{"formula": "monoclinic ZrO2", "case": "Cl–Sc defect pair (Cl_O–Sc_Zr), charge -1, spin 1/2, on the O site with 3 Zr at a mean 2.09 Å, about C1 symmetry, nucleus: Sc with 6 O at 2.03 to 2.61 Å and 1 Cl at 2.40 Å, part of the defect, 4.63 Å from the atom with the most spin", "xc": "DD-PBE0 on HSE06 geometries", "remark": "transition-metal guests' couplings missed their lab check", "isotropic ⁴⁵Sc hyperfine coupling a [MHz]": 0.66, "axial ⁴⁵Sc hyperfine coupling b (A∥ = a + 2b) [MHz]": 0.17}
{"formula": "3C-SiC", "sg": "F-43m", "case": "Sc on Si's site, 3C polytype, charge 0, spin 1/2, about C3v symmetry, nucleus: Sc with 4 C at 2.10 to 2.17 Å, part of the defect, 2.17 Å from the atom with the most spin", "xc": "PBEsol on HSE06 geometries", "remark": "transition-metal guests' couplings missed their lab check", "isotropic ⁴⁵Sc hyperfine coupling a [MHz]": -12.1, "axial ⁴⁵Sc hyperfine coupling b (A∥ = a + 2b) [MHz]": 24.6}
{"formula": "hexagonal GaN", "case": "Ca–Sc defect pair (Ca_Ga–Sc_Ga), charge +1, spin 1, about Cs symmetry, nucleus: Sc with 4 N at 2.02 to 2.08 Å, part of the defect, 4.84 Å from the atom with the most spin", "xc": "r2SCAN on HSE06 geometries", "remark": "transition-metal guests' couplings missed their lab check", "isotropic ⁴⁵Sc hyperfine coupling a [MHz]": -0.29, "axial ⁴⁵Sc hyperfine coupling b (A∥ = a + 2b) [MHz]": -0.09}
{"formula": "wurtzite AlN", "sg": "P63mc", "case": "B on Al's site next to Sc on Al's site, charge -1, spin 1/2, about C1 symmetry, nucleus: Sc with 5 N at 2.08 to 2.86 Å, part of the defect and with the most spin", "xc": "r2SCAN on HSE06 geometries", "remark": "transition-metal guests' couplings missed their lab check; the orbital term is left out, and may be large", "isotropic ⁴⁵Sc hyperfine coupling a [MHz]": 51.9, "axial ⁴⁵Sc hyperfine coupling b (A∥ = a + 2b) [MHz]": 18.9}
{"formula": "ZrHfO4", "sg": "Pc", "case": "Sc–Si defect pair (Sc_Hf–Si_Hf), polar orthorhombic phase, Hf and Zr in alternate (001) planes, charge 0, spin 1/2, about C1 symmetry, nucleus: Sc with 7 O at 2.04 to 2.80 Å, part of the defect, 2.8 Å from the atom with the most spin", "xc": "r2SCAN on HSE06 geometries", "remark": "transition-metal guests' couplings missed their lab check; a lower, rearranged state exists", "isotropic ⁴⁵Sc hyperfine coupling a [MHz]": -3.57, "axial ⁴⁵Sc hyperfine coupling b (A∥ = a + 2b) [MHz]": 0.63}
{"formula": "rock-salt MgO", "case": "Sc–vacancy defect pair (Sc_Mg–V_Mg), charge +1, spin 1, about C2v symmetry, nucleus: Sc with 6 O at 2.04 to 2.18 Å, part of the defect, 4.6 Å from the atom with the most spin", "xc": "DFT-HSE06", "remark": "transition-metal guests' couplings missed their lab check; HSE06, which gave the structure, may spread the hole too far", "isotropic ⁴⁵Sc hyperfine coupling a [MHz]": -0.10, "axial ⁴⁵Sc hyperfine coupling b (A∥ = a + 2b) [MHz]": 0.13}